Relaxed structures from a DFT study of the reaction O-H* + WF6 → O-WF5* + HF (first ligand exchange) on hydroxylated rutile SnO2(110), with 4.7 terminal OH and 4.7 bridging OH per nm²

They can include metastable forms and reference structures, such as a clean host or a free molecule. Learned potentials proposed many of the starting structures, and made any amorphous part.

A slab (F5H23O108Sn48W), relaxed in r2SCAN+rVV10 with the first 90 atoms held:
185
Lattice="11.7086 0 0 4.0184 10.9974 0 0 0 32.5" pbc="T T F"
H 0.828 0.143 6.004
H 3.453 1.976 6.006
H 6.062 3.806 6
H 8.692 5.643 6.003
H 11.317 7.475 6.007
H 13.927 9.304 6.001
O 2.922 1.295 6.444
O 5.537 3.125 6.444
O 8.164 4.962 6.444
O 10.786 6.794 6.445
O 13.402 8.622 6.445
O 4.319 10.459 6.444
H 6.565 1.755 6.693
H 9.187 3.588 6.692
H 11.807 5.422 6.694
H 2.718 7.256 6.695
H 5.341 9.089 6.694
H 7.963 10.921 6.693
O 7.095 1.01 7.107
O 9.716 2.843 7.107
O 12.337 4.676 7.109
O 3.249 6.51 7.108
O 5.871 8.343 7.108
O 8.492 10.176 7.108
O 9.669 0.12 8.24
O 12.29 1.953 8.241
O 3.202 3.786 8.242
O 5.824 5.619 8.24
O 8.445 7.452 8.241
O 11.066 9.284 8.242
Sn 2.659 1.777 8.392
Sn 5.279 3.61 8.392
Sn 7.901 5.443 8.391
Sn 10.522 7.275 8.392
Sn 13.143 9.109 8.392
Sn 4.056 10.942 8.392
Sn 8.5 1.793 8.464
Sn 11.122 3.626 8.466
Sn 2.034 5.459 8.466
Sn 4.655 7.292 8.465
Sn 7.277 9.125 8.466
Sn 9.898 10.958 8.466
O 4.719 1.633 8.638
O 7.339 3.466 8.635
O 9.961 5.299 8.638
O 12.582 7.132 8.639
O 3.494 8.965 8.635
O 6.116 10.798 8.637
O 7.262 0.776 9.745
O 9.883 2.609 9.745
O 12.504 4.442 9.746
O 3.417 6.274 9.745
O 6.038 8.107 9.745
O 8.659 9.94 9.746
O 11.658 0.071 10.449
O 2.571 1.904 10.45
O 5.192 3.738 10.449
O 7.813 5.571 10.449
O 10.434 7.403 10.45
O 13.055 9.236 10.45
Sn 1.314 0.911 11.747
O 5.114 1.058 11.712
Sn 3.936 2.744 11.747
O 7.735 2.891 11.712
Sn 6.556 4.577 11.747
O 10.356 4.724 11.713
Sn 9.178 6.41 11.747
O 12.977 6.557 11.713
Sn 11.799 8.243 11.747
O 3.89 8.39 11.713
Sn 14.42 10.076 11.748
O 6.511 10.223 11.714
Sn 7.173 0.905 11.802
Sn 9.794 2.737 11.802
Sn 12.415 4.57 11.802
Sn 3.328 6.403 11.802
Sn 5.949 8.236 11.802
Sn 8.57 10.069 11.803
O 9.226 0.759 11.857
O 11.847 2.592 11.857
O 2.76 4.425 11.858
O 5.381 6.258 11.858
O 8.002 8.091 11.858
O 10.623 9.924 11.857
O 2.657 1.782 13.054
O 5.278 3.615 13.054
O 7.899 5.448 13.054
O 10.52 7.281 13.055
O 13.141 9.114 13.055
O 4.054 10.947 13.054
O 7.124 0.97 13.848
O 9.746 2.805 13.846
O 12.37 4.638 13.847
O 3.277 6.47 13.848
O 5.899 8.307 13.845
O 8.526 10.141 13.849
O 5.797 5.664 15.045
O 8.417 7.497 15.042
Sn 11.697 0.015 15.108
O 9.647 0.162 15.054
Sn 2.608 1.852 15.1
O 12.264 1.991 15.056
Sn 5.231 3.683 15.099
O 3.176 3.831 15.055
Sn 7.851 5.517 15.1
Sn 4.619 7.341 15.145
Sn 10.471 7.349 15.101
Sn 7.247 9.178 15.142
Sn 13.094 9.183 15.101
O 11.038 9.329 15.057
Sn 5.842 0.013 15.166
O 4.666 1.697 15.18
Sn 8.467 1.844 15.153
O 7.29 3.532 15.185
Sn 11.088 3.677 15.151
O 9.909 5.363 15.185
Sn 13.709 5.514 15.162
O 12.529 7.198 15.181
O 3.446 9.028 15.189
O 6.065 10.86 15.193
O 7.21 0.853 16.447
O 9.835 2.679 16.446
O 12.451 4.516 16.443
O 5.98 8.198 16.44
O 3.362 6.377 16.46
O 8.583 10.02 16.464
O 5.149 3.804 17.15
O 11.631 0.107 17.18
O 2.536 1.948 17.157
O 7.761 5.653 17.155
O 10.38 7.473 17.155
O 13.033 9.285 17.158
O 5.06 1.116 18.233
O 12.924 6.614 18.232
O 7.694 2.952 18.252
O 10.305 4.78 18.259
Sn 1.288 0.968 18.443
Sn 3.912 2.79 18.434
Sn 6.532 4.616 18.433
Sn 9.152 6.449 18.439
Sn 11.772 8.283 18.433
O 3.879 8.465 18.376
O 6.445 10.256 18.402
Sn 7.119 0.978 18.505
Sn 9.752 2.798 18.507
Sn 12.366 4.645 18.499
Sn 3.278 6.466 18.527
Sn 5.918 8.273 18.476
Sn 8.532 10.139 18.531
Sn 14.38 10.118 18.458
O 9.187 0.792 18.632
O 11.832 2.647 18.622
O 2.734 4.454 18.628
O 5.357 6.289 18.62
O 10.611 9.958 18.624
O 7.979 8.128 18.672
O 11.67 0.078 19.775
O 2.685 1.756 19.799
O 5.315 3.573 19.785
O 7.93 5.407 19.792
O 10.551 7.242 19.792
O 13.175 9.06 19.8
H 5.85 2.827 20.202
H 8.457 4.666 20.215
H 11.08 6.502 20.216
H 13.697 8.31 20.227
H 3.196 1.038 20.263
O 6.845 1.461 20.444
O 12.12 5.134 20.446
O 9.5 3.281 20.45
O 2.934 6.88 20.454
O 5.753 8.376 20.54
O 8.426 10.701 20.46
H 4.306 10.799 20.648
H 6.25 0.804 20.843
H 2.355 6.205 20.839
H 8.986 2.602 20.909
H 11.619 4.449 20.911
H 8.224 10 21.095
F 5.615 10.597 21.889
W 5.616 8.727 22.279
F 3.771 8.899 22.268
F 7.483 8.832 22.436
F 5.55 6.97 22.808
F 5.595 9.244 24.078

A slab (F5H23O108Sn48W), relaxed in r2SCAN+rVV10 with the first 90 atoms held:
185
Lattice="11.7086 0 0 4.0184 10.9974 0 0 0 32.5" pbc="T T F"
H 0.828 0.143 6.004
H 3.453 1.976 6.006
H 6.062 3.806 6
H 8.692 5.643 6.003
H 11.317 7.475 6.007
H 13.927 9.304 6.001
O 2.922 1.295 6.444
O 5.537 3.125 6.444
O 8.164 4.962 6.444
O 10.786 6.794 6.445
O 13.402 8.622 6.445
O 4.319 10.459 6.444
H 6.565 1.755 6.693
H 9.187 3.588 6.692
H 11.807 5.422 6.694
H 2.718 7.256 6.695
H 5.341 9.089 6.694
H 7.963 10.921 6.693
O 7.095 1.01 7.107
O 9.716 2.843 7.107
O 12.337 4.676 7.109
O 3.249 6.51 7.108
O 5.871 8.343 7.108
O 8.492 10.176 7.108
O 9.669 0.12 8.24
O 12.29 1.953 8.241
O 3.202 3.786 8.242
O 5.824 5.619 8.24
O 8.445 7.452 8.241
O 11.066 9.284 8.242
Sn 2.659 1.777 8.392
Sn 5.279 3.61 8.392
Sn 7.901 5.443 8.391
Sn 10.522 7.275 8.392
Sn 13.143 9.109 8.392
Sn 4.056 10.942 8.392
Sn 8.5 1.793 8.464
Sn 11.122 3.626 8.466
Sn 2.034 5.459 8.466
Sn 4.655 7.292 8.465
Sn 7.277 9.125 8.466
Sn 9.898 10.958 8.466
O 4.719 1.633 8.638
O 7.339 3.466 8.635
O 9.961 5.299 8.638
O 12.582 7.132 8.639
O 3.494 8.965 8.635
O 6.116 10.798 8.637
O 7.262 0.776 9.745
O 9.883 2.609 9.745
O 12.504 4.442 9.746
O 3.417 6.274 9.745
O 6.038 8.107 9.745
O 8.659 9.94 9.746
O 11.658 0.071 10.449
O 2.571 1.904 10.45
O 5.192 3.738 10.449
O 7.813 5.571 10.449
O 10.434 7.403 10.45
O 13.055 9.236 10.45
Sn 1.314 0.911 11.747
O 5.114 1.058 11.712
Sn 3.936 2.744 11.747
O 7.735 2.891 11.712
Sn 6.556 4.577 11.747
O 10.356 4.724 11.713
Sn 9.178 6.41 11.747
O 12.977 6.557 11.713
Sn 11.799 8.243 11.747
O 3.89 8.39 11.713
Sn 14.42 10.076 11.748
O 6.511 10.223 11.714
Sn 7.173 0.905 11.802
Sn 9.794 2.737 11.802
Sn 12.415 4.57 11.802
Sn 3.328 6.403 11.802
Sn 5.949 8.236 11.802
Sn 8.57 10.069 11.803
O 9.226 0.759 11.857
O 11.847 2.592 11.857
O 2.76 4.425 11.858
O 5.381 6.258 11.858
O 8.002 8.091 11.858
O 10.623 9.924 11.857
O 2.657 1.782 13.054
O 5.278 3.615 13.054
O 7.899 5.448 13.054
O 10.52 7.281 13.055
O 13.141 9.114 13.055
O 4.054 10.947 13.054
O 7.124 0.97 13.848
O 9.746 2.805 13.845
O 12.37 4.639 13.847
O 3.277 6.469 13.848
O 5.9 8.305 13.845
O 8.526 10.14 13.849
O 5.797 5.664 15.045
O 8.417 7.496 15.043
Sn 11.697 0.014 15.108
O 9.646 0.162 15.054
Sn 2.609 1.851 15.099
O 12.264 1.991 15.056
Sn 5.231 3.683 15.099
O 3.177 3.831 15.056
Sn 7.852 5.516 15.1
Sn 4.62 7.34 15.145
Sn 10.471 7.349 15.101
Sn 7.247 9.178 15.142
Sn 13.093 9.182 15.101
O 11.038 9.329 15.058
Sn 5.842 0.012 15.166
O 4.666 1.697 15.18
Sn 8.466 1.843 15.152
O 7.29 3.531 15.184
Sn 11.088 3.676 15.15
O 9.909 5.362 15.184
Sn 13.709 5.514 15.163
O 12.529 7.197 15.181
O 3.446 9.027 15.188
O 6.065 10.86 15.194
O 7.208 0.854 16.447
O 9.834 2.68 16.446
O 12.451 4.517 16.442
O 5.98 8.199 16.44
O 3.362 6.377 16.462
O 8.583 10.02 16.464
O 5.149 3.802 17.15
O 11.632 0.104 17.179
O 2.537 1.946 17.157
O 7.761 5.652 17.154
O 10.38 7.471 17.154
O 13.034 9.283 17.159
O 5.059 1.114 18.238
O 12.925 6.614 18.234
O 7.693 2.952 18.251
O 10.305 4.779 18.258
Sn 1.288 0.968 18.441
Sn 3.912 2.789 18.435
Sn 6.532 4.615 18.432
Sn 9.153 6.447 18.437
Sn 11.771 8.282 18.434
O 3.88 8.465 18.381
O 6.445 10.257 18.401
Sn 7.119 0.977 18.505
Sn 9.752 2.797 18.505
Sn 12.366 4.644 18.498
Sn 3.279 6.466 18.529
Sn 5.919 8.272 18.476
Sn 8.532 10.137 18.533
Sn 14.379 10.117 18.457
O 9.186 0.792 18.629
O 11.833 2.647 18.617
O 2.735 4.453 18.626
O 5.359 6.288 18.621
O 10.612 9.957 18.623
O 7.98 8.126 18.667
O 11.665 0.084 19.769
O 2.682 1.757 19.798
O 5.315 3.571 19.786
O 7.931 5.406 19.791
O 10.551 7.24 19.792
O 13.172 9.062 19.801
H 5.849 2.825 20.203
H 8.457 4.664 20.214
H 11.08 6.5 20.216
H 13.694 8.319 20.234
H 3.186 1.042 20.271
O 6.849 1.46 20.444
O 9.499 3.278 20.449
O 12.122 5.132 20.446
O 2.939 6.875 20.457
O 5.776 8.382 20.541
O 8.429 10.689 20.465
H 4.282 10.818 20.652
H 6.261 0.8 20.847
H 2.362 6.198 20.843
H 8.984 2.598 20.906
H 11.628 4.444 20.914
H 8.219 9.987 21.095
F 5.644 10.629 21.862
F 3.735 8.994 22.148
W 5.574 8.764 22.267
F 7.429 8.837 22.511
F 5.439 7.019 22.818
F 5.452 9.296 24.058

A slab (F5H23O108Sn48W), relaxed in r2SCAN+rVV10 with the first 90 atoms held:
185
Lattice="11.7086 0 0 4.0184 10.9974 0 0 0 32.5" pbc="T T F"
H 0.828 0.143 6.004
H 3.453 1.976 6.006
H 6.062 3.806 6
H 8.692 5.643 6.003
H 11.317 7.475 6.007
H 13.927 9.304 6.001
O 2.922 1.295 6.444
O 5.537 3.125 6.444
O 8.164 4.962 6.444
O 10.786 6.794 6.445
O 13.402 8.622 6.445
O 4.319 10.459 6.444
H 6.565 1.755 6.693
H 9.187 3.588 6.692
H 11.807 5.422 6.694
H 2.718 7.256 6.695
H 5.341 9.089 6.694
H 7.963 10.921 6.693
O 7.095 1.01 7.107
O 9.716 2.843 7.107
O 12.337 4.676 7.109
O 3.249 6.51 7.108
O 5.871 8.343 7.108
O 8.492 10.176 7.108
O 9.669 0.12 8.24
O 12.29 1.953 8.241
O 3.202 3.786 8.242
O 5.824 5.619 8.24
O 8.445 7.452 8.241
O 11.066 9.284 8.242
Sn 2.659 1.777 8.392
Sn 5.279 3.61 8.392
Sn 7.901 5.443 8.391
Sn 10.522 7.275 8.392
Sn 13.143 9.109 8.392
Sn 4.056 10.942 8.392
Sn 8.5 1.793 8.464
Sn 11.122 3.626 8.466
Sn 2.034 5.459 8.466
Sn 4.655 7.292 8.465
Sn 7.277 9.125 8.466
Sn 9.898 10.958 8.466
O 4.719 1.633 8.638
O 7.339 3.466 8.635
O 9.961 5.299 8.638
O 12.582 7.132 8.639
O 3.494 8.965 8.635
O 6.116 10.798 8.637
O 7.262 0.776 9.745
O 9.883 2.609 9.745
O 12.504 4.442 9.746
O 3.417 6.274 9.745
O 6.038 8.107 9.745
O 8.659 9.94 9.746
O 11.658 0.071 10.449
O 2.571 1.904 10.45
O 5.192 3.738 10.449
O 7.813 5.571 10.449
O 10.434 7.403 10.45
O 13.055 9.236 10.45
Sn 1.314 0.911 11.747
O 5.114 1.058 11.712
Sn 3.936 2.744 11.747
O 7.735 2.891 11.712
Sn 6.556 4.577 11.747
O 10.356 4.724 11.713
Sn 9.178 6.41 11.747
O 12.977 6.557 11.713
Sn 11.799 8.243 11.747
O 3.89 8.39 11.713
Sn 14.42 10.076 11.748
O 6.511 10.223 11.714
Sn 7.173 0.905 11.802
Sn 9.794 2.737 11.802
Sn 12.415 4.57 11.802
Sn 3.328 6.403 11.802
Sn 5.949 8.236 11.802
Sn 8.57 10.069 11.803
O 9.226 0.759 11.857
O 11.847 2.592 11.857
O 2.76 4.425 11.858
O 5.381 6.258 11.858
O 8.002 8.091 11.858
O 10.623 9.924 11.857
O 2.657 1.782 13.054
O 5.278 3.615 13.054
O 7.899 5.448 13.054
O 10.52 7.281 13.055
O 13.141 9.114 13.055
O 4.054 10.947 13.054
O 7.128 0.979 13.847
O 9.745 2.805 13.849
O 12.367 4.639 13.847
O 3.281 6.472 13.848
O 5.895 8.303 13.848
O 8.519 10.141 13.843
O 8.418 7.498 15.042
O 11.038 9.329 15.039
Sn 5.849 0.014 15.139
Sn 11.695 0.018 15.098
O 9.64 0.164 15.052
Sn 2.609 1.85 15.104
O 12.267 1.996 15.051
Sn 5.229 3.686 15.101
O 3.176 3.826 15.051
Sn 7.851 5.518 15.101
O 5.797 5.665 15.053
Sn 10.472 7.35 15.102
Sn 7.239 9.174 15.143
Sn 13.091 9.182 15.101
O 4.667 1.697 15.194
Sn 8.465 1.846 15.165
O 7.287 3.531 15.184
Sn 11.088 3.678 15.154
O 9.91 5.365 15.187
Sn 13.709 5.51 15.154
O 12.529 7.196 15.188
Sn 4.62 7.346 15.164
O 3.441 9.03 15.184
O 6.066 10.862 15.19
O 9.835 2.684 16.45
O 3.366 6.342 16.449
O 8.604 10.026 16.434
O 7.19 0.853 16.459
O 12.456 4.512 16.45
O 5.986 8.203 16.459
O 11.626 0.127 17.152
O 2.536 1.956 17.174
O 5.149 3.792 17.159
O 7.767 5.645 17.153
O 10.38 7.486 17.158
O 12.997 9.308 17.155
O 7.681 2.951 18.231
O 3.836 8.445 18.233
O 10.311 4.786 18.254
O 12.928 6.614 18.258
O 6.492 10.298 18.337
Sn 1.272 0.956 18.442
O 5.05 1.099 18.364
Sn 3.908 2.798 18.442
Sn 6.532 4.624 18.436
Sn 9.15 6.453 18.441
Sn 11.771 8.285 18.442
Sn 14.391 10.116 18.432
Sn 7.134 0.975 18.524
Sn 9.741 2.81 18.508
Sn 12.367 4.639 18.511
Sn 3.279 6.474 18.507
Sn 5.897 8.304 18.525
Sn 8.534 10.113 18.468
O 9.213 0.795 18.625
O 11.817 2.63 18.648
O 2.739 4.466 18.648
O 5.356 6.291 18.643
O 7.977 8.129 18.636
O 10.593 9.963 18.669
O 2.623 1.831 19.812
O 5.308 3.578 19.799
O 7.933 5.405 19.788
O 10.552 7.244 19.791
O 13.173 9.078 19.79
O 4.09 10.895 19.79
H 8.468 4.661 20.207
H 11.075 6.505 20.224
H 13.7 8.338 20.218
H 4.614 10.137 20.208
H 5.828 2.859 20.255
H 3.061 1.212 20.418
O 9.464 3.293 20.445
O 3.028 6.968 20.449
O 5.561 8.766 20.448
O 7.005 1.526 20.454
O 12.117 5.127 20.453
O 8.306 10.344 20.51
H 8.875 2.634 20.848
H 11.617 4.443 20.92
H 2.522 6.288 20.915
H 5.013 8.088 20.871
H 6.858 0.79 21.065
F 10.47 10.103 21.939
F 8.572 8.216 22.051
W 8.612 10.051 22.259
F 4.673 0.895 22.584
F 6.841 10.109 22.767
F 9.097 9.761 24.04

A slab (F5H23O108Sn48W), relaxed in r2SCAN+rVV10 with the first 90 atoms held:
185
Lattice="11.7086 0 0 4.0184 10.9974 0 0 0 32.5" pbc="T T F"
H 0.828 0.143 6.003
H 3.453 1.976 6.006
H 6.062 3.806 6
H 8.692 5.643 6.003
H 11.317 7.475 6.007
H 13.927 9.304 6.001
O 2.922 1.295 6.444
O 5.537 3.125 6.444
O 8.164 4.962 6.444
O 10.786 6.794 6.445
O 13.402 8.622 6.445
O 4.319 10.459 6.444
H 6.565 1.755 6.693
H 9.187 3.588 6.692
H 11.807 5.422 6.694
H 2.718 7.256 6.695
H 5.341 9.089 6.694
H 7.963 10.921 6.693
O 7.095 1.01 7.107
O 9.716 2.843 7.107
O 12.337 4.676 7.109
O 3.249 6.51 7.108
O 5.871 8.343 7.108
O 8.492 10.176 7.108
O 9.669 0.12 8.24
O 12.29 1.953 8.241
O 3.202 3.786 8.242
O 5.824 5.618 8.24
O 8.445 7.452 8.241
O 11.066 9.284 8.242
Sn 2.659 1.777 8.392
Sn 5.279 3.61 8.392
Sn 7.901 5.443 8.391
Sn 10.522 7.275 8.392
Sn 13.143 9.109 8.392
Sn 4.056 10.942 8.392
Sn 8.5 1.793 8.464
Sn 11.122 3.626 8.466
Sn 2.034 5.459 8.466
Sn 4.655 7.292 8.465
Sn 7.277 9.125 8.466
Sn 9.898 10.958 8.466
O 4.719 1.633 8.638
O 7.339 3.466 8.635
O 9.961 5.299 8.638
O 12.582 7.132 8.638
O 3.494 8.965 8.635
O 6.116 10.798 8.637
O 7.262 0.776 9.745
O 9.883 2.609 9.745
O 12.504 4.442 9.746
O 3.417 6.274 9.746
O 6.038 8.107 9.745
O 8.659 9.94 9.746
O 11.658 0.071 10.449
O 5.192 3.738 10.449
O 7.813 5.57 10.449
O 2.571 1.904 10.45
O 10.434 7.403 10.45
O 13.056 9.236 10.45
Sn 1.314 0.911 11.747
O 5.114 1.058 11.712
Sn 3.936 2.744 11.747
O 7.735 2.891 11.712
Sn 6.556 4.577 11.747
O 10.356 4.724 11.713
Sn 9.178 6.41 11.747
O 12.977 6.557 11.713
Sn 11.799 8.243 11.747
O 3.89 8.39 11.713
Sn 14.42 10.076 11.748
O 6.511 10.223 11.714
Sn 7.173 0.904 11.802
Sn 9.794 2.737 11.802
Sn 12.415 4.57 11.802
Sn 3.328 6.403 11.802
Sn 5.949 8.236 11.802
Sn 8.57 10.069 11.802
O 9.226 0.759 11.857
O 11.847 2.592 11.857
O 2.76 4.425 11.858
O 5.381 6.258 11.858
O 8.002 8.091 11.858
O 10.623 9.924 11.857
O 2.657 1.782 13.054
O 5.278 3.615 13.054
O 7.899 5.448 13.054
O 10.52 7.28 13.054
O 13.141 9.114 13.054
O 4.054 10.947 13.054
O 7.124 0.969 13.848
O 9.746 2.804 13.845
O 12.37 4.637 13.846
O 3.277 6.469 13.848
O 5.9 8.306 13.844
O 8.526 10.14 13.848
O 5.798 5.664 15.045
O 8.418 7.496 15.042
Sn 11.697 0.014 15.108
O 9.647 0.161 15.054
Sn 2.609 1.851 15.099
O 12.264 1.99 15.056
Sn 5.231 3.683 15.099
O 3.177 3.831 15.054
Sn 7.852 5.516 15.1
Sn 4.62 7.34 15.145
Sn 10.472 7.348 15.1
Sn 7.247 9.177 15.141
Sn 13.094 9.182 15.101
O 11.038 9.328 15.057
Sn 5.843 0.012 15.166
O 4.666 1.697 15.179
Sn 8.467 1.843 15.153
O 7.29 3.531 15.184
Sn 11.089 3.676 15.151
O 9.909 5.362 15.184
Sn 13.709 5.513 15.162
O 12.53 7.197 15.18
O 3.446 9.027 15.188
O 6.065 10.859 15.193
O 7.21 0.852 16.447
O 9.836 2.678 16.446
O 12.452 4.516 16.442
O 5.981 8.198 16.44
O 3.363 6.376 16.46
O 8.583 10.02 16.464
O 5.15 3.803 17.15
O 11.631 0.106 17.179
O 2.537 1.946 17.157
O 7.762 5.652 17.155
O 10.381 7.471 17.154
O 13.034 9.284 17.158
O 5.06 1.114 18.235
O 12.925 6.613 18.233
O 7.694 2.951 18.252
O 10.306 4.779 18.259
Sn 1.289 0.967 18.442
Sn 3.913 2.788 18.434
Sn 6.532 4.615 18.432
Sn 9.153 6.447 18.438
Sn 11.772 8.282 18.432
O 3.88 8.464 18.376
O 6.446 10.255 18.402
Sn 7.119 0.977 18.505
Sn 9.753 2.797 18.506
Sn 12.367 4.644 18.499
Sn 3.279 6.465 18.527
Sn 5.919 8.271 18.476
Sn 8.533 10.137 18.531
Sn 14.381 10.117 18.457
O 9.187 0.791 18.631
O 11.833 2.646 18.621
O 2.735 4.453 18.628
O 5.359 6.287 18.62
O 10.612 9.957 18.623
O 7.98 8.126 18.671
O 11.67 0.079 19.773
O 2.685 1.755 19.798
O 5.316 3.571 19.785
O 7.931 5.406 19.792
O 10.552 7.241 19.791
O 13.175 9.059 19.8
H 5.851 2.824 20.202
H 8.458 4.664 20.214
H 11.082 6.501 20.215
H 13.697 8.312 20.229
H 3.194 1.038 20.265
O 6.845 1.46 20.444
O 12.12 5.133 20.446
O 9.501 3.279 20.45
O 2.937 6.879 20.455
O 5.757 8.377 20.539
O 8.428 10.695 20.461
H 4.301 10.804 20.649
H 6.251 0.803 20.843
H 2.359 6.203 20.841
H 8.986 2.601 20.909
H 11.618 4.45 20.912
H 8.225 9.993 21.094
F 5.624 10.607 21.879
F 3.759 8.932 22.234
W 5.603 8.737 22.275
F 7.467 8.829 22.453
F 5.511 6.984 22.809
F 5.559 9.258 24.072

A slab (F5H23O108Sn48W), relaxed in r2SCAN+rVV10 with the first 90 atoms held:
185
Lattice="11.7086 0 0 4.0184 10.9974 0 0 0 32.5" pbc="T T F"
H 0.828 0.143 6.003
H 3.453 1.976 6.006
H 6.062 3.806 6
H 8.692 5.643 6.003
H 11.317 7.475 6.007
H 13.927 9.304 6.001
O 2.922 1.295 6.444
O 5.537 3.125 6.444
O 8.164 4.962 6.444
O 10.786 6.794 6.445
O 13.402 8.622 6.445
O 4.319 10.459 6.444
H 6.565 1.755 6.693
H 9.187 3.588 6.692
H 11.807 5.422 6.694
H 2.718 7.256 6.695
H 5.341 9.089 6.694
H 7.963 10.921 6.693
O 7.095 1.01 7.107
O 9.716 2.843 7.107
O 12.337 4.676 7.109
O 3.249 6.51 7.108
O 5.871 8.343 7.108
O 8.492 10.176 7.108
O 9.669 0.12 8.24
O 12.29 1.953 8.241
O 3.202 3.786 8.242
O 5.824 5.618 8.24
O 8.445 7.452 8.241
O 11.066 9.284 8.242
Sn 2.659 1.777 8.392
Sn 5.279 3.61 8.392
Sn 7.901 5.443 8.391
Sn 10.522 7.275 8.392
Sn 13.143 9.109 8.392
Sn 4.056 10.942 8.392
Sn 8.5 1.793 8.464
Sn 11.122 3.626 8.466
Sn 2.034 5.459 8.466
Sn 4.655 7.292 8.465
Sn 7.277 9.125 8.466
Sn 9.898 10.958 8.466
O 4.719 1.633 8.638
O 7.339 3.466 8.635
O 9.961 5.299 8.638
O 12.582 7.132 8.638
O 3.494 8.965 8.635
O 6.116 10.798 8.637
O 7.262 0.776 9.745
O 9.883 2.609 9.745
O 12.504 4.442 9.746
O 3.417 6.274 9.746
O 6.038 8.107 9.745
O 8.659 9.94 9.746
O 11.658 0.071 10.449
O 5.192 3.738 10.449
O 7.813 5.57 10.449
O 2.571 1.904 10.45
O 10.434 7.403 10.45
O 13.056 9.236 10.45
Sn 1.314 0.911 11.747
O 5.114 1.058 11.712
Sn 3.936 2.744 11.747
O 7.735 2.891 11.712
Sn 6.556 4.577 11.747
O 10.356 4.724 11.713
Sn 9.178 6.41 11.747
O 12.977 6.557 11.713
Sn 11.799 8.243 11.747
O 3.89 8.39 11.713
Sn 14.42 10.076 11.748
O 6.511 10.223 11.714
Sn 7.173 0.904 11.802
Sn 9.794 2.737 11.802
Sn 12.415 4.57 11.802
Sn 3.328 6.403 11.802
Sn 5.949 8.236 11.802
Sn 8.57 10.069 11.802
O 9.226 0.759 11.857
O 11.847 2.592 11.857
O 2.76 4.425 11.858
O 5.381 6.258 11.858
O 8.002 8.091 11.858
O 10.623 9.924 11.857
O 2.657 1.782 13.054
O 5.278 3.615 13.054
O 7.899 5.448 13.054
O 10.52 7.28 13.054
O 13.141 9.114 13.054
O 4.054 10.947 13.054
O 7.129 0.966 13.847
O 9.753 2.8 13.847
O 5.898 8.302 13.845
O 8.528 10.136 13.846
O 12.377 4.636 13.851
O 3.275 6.465 13.851
O 5.801 5.664 15.049
O 8.414 7.496 15.041
Sn 11.701 0.014 15.103
O 9.649 0.159 15.065
Sn 2.61 1.849 15.099
O 12.266 1.99 15.062
Sn 5.232 3.683 15.098
O 3.176 3.829 15.065
Sn 7.855 5.514 15.101
Sn 4.618 7.336 15.145
Sn 10.47 7.344 15.097
Sn 7.244 9.176 15.139
Sn 13.097 9.179 15.1
O 11.04 9.325 15.069
Sn 5.842 0.009 15.158
O 4.668 1.695 15.175
Sn 8.471 1.846 15.154
O 7.291 3.529 15.177
Sn 11.092 3.677 15.158
O 9.909 5.36 15.175
Sn 13.71 5.514 15.181
O 12.529 7.198 15.18
O 3.448 9.027 15.19
O 6.066 10.857 15.18
O 7.212 0.843 16.437
O 5.963 8.217 16.444
O 9.834 2.685 16.453
O 12.436 4.533 16.455
O 3.369 6.387 16.471
O 8.575 10.024 16.461
O 5.157 3.796 17.145
O 10.372 7.453 17.148
O 11.652 0.092 17.175
O 2.544 1.918 17.154
O 7.78 5.648 17.154
O 13.054 9.269 17.165
O 5.058 1.111 18.241
O 7.684 2.942 18.223
O 12.959 6.649 18.22
O 10.313 4.779 18.295
Sn 3.911 2.786 18.422
Sn 6.541 4.612 18.423
Sn 11.761 8.268 18.405
Sn 14.391 10.129 18.439
O 6.438 10.251 18.436
Sn 1.285 0.977 18.452
Sn 7.117 0.976 18.482
Sn 9.75 2.803 18.523
Sn 12.368 4.653 18.525
Sn 9.156 6.441 18.462
Sn 5.921 8.266 18.477
O 3.866 8.461 18.489
Sn 8.528 10.135 18.527
O 9.19 0.792 18.62
O 11.829 2.648 18.613
O 2.728 4.431 18.557
O 5.376 6.289 18.584
Sn 3.286 6.442 18.555
O 10.605 9.949 18.608
O 7.984 8.126 18.667
O 11.656 0.09 19.782
O 2.688 1.76 19.799
O 5.315 3.572 19.776
O 7.927 5.393 19.795
O 10.575 7.234 19.79
O 13.127 9.123 19.802
H 5.839 2.845 20.212
H 8.451 4.633 20.213
H 11.13 6.473 20.195
H 3.196 1.048 20.268
O 6.875 1.374 20.444
O 9.373 3.245 20.445
O 12.1 5.181 20.437
O 3.029 6.364 20.517
H 12.733 9.663 20.5
O 8.446 10.688 20.467
O 5.847 8.318 20.563
H 4.316 10.777 20.635
H 6.202 0.763 20.79
H 8.801 2.571 20.84
H 12.961 5.517 20.758
H 3.082 7.233 20.934
H 8.248 9.985 21.099
F 5.506 10.517 21.909
F 3.768 8.636 22.149
W 5.641 8.654 22.295
F 7.471 8.892 22.559
F 5.687 6.903 22.834
F 5.401 9.175 24.075
